DFT results

Ta2Cr3Fe (space group R-3m) was studied in AM05, where its net spin moment equals 0.3 Bohr magnetons per atom.